crystal & system & method & remark & site-projected s spin magnetisation (PAW sphere) [electrons] & p spin population ρ$_p$ inside the atom's PAW sphere [electrons] & local d spin magnetization in the PAW sphere [electrons] \\
\hline
low-density a-InGaZnO$_4$ model with ρ = 5.53 g·cm⁻³ & In atom (neighbours O at 2.06, 2.07, 2.12, 2.22, 2.37 and 2.42 Å; nearest metal Zn at 2.96 Å; 4.57 Å from the defect) at an O vacancy (charge +1; the missing O was bonded to 3 In and 1 Ga; nearest metals In at 1.7 Å, Ga at 2.0 Å, In at 2.5 Å, In at 2.5 Å and Zn at 3.3 Å) & LAK on r2SCAN geometries & a learned potential made the glass; this form is never the stable one in HSE06 & 0.002 & 0.001 & 0.000 \\